Calculated properties

orthorhombic W3Fe in Cmmm was studied in HSE06, where its magnetization M equals 0.63 μ_B/atom.

tetragonal TmBi2O4Br in P4/mmm was studied in v2-sregTM, where its magnetization M equals 0.25 μ_B/atom.

Ni3AuSn2 in P6/mmm (on the lattice of Ni3InSn2) was studied in rSCAN, where its magnetization M equals 0.00 μ_B/atom.

paramontroseite vanadium dioxide (biaxially strained by +2.4% in the (010) plane) was studied in r2SCAN, where its magnetization M equals 0.33 μ_B/atom.